Computed values

- (0001)-oriented Ti₂InN surface in P6₃/mmc: PET-MAD, on structures that it relaxed and DFT didn't (remark: on the Ti side of (0001), with the saddle 2.13 eV below the gas) Ea(CO(g) dissociative adsorption, MLIP//MLIP) 0.00 eV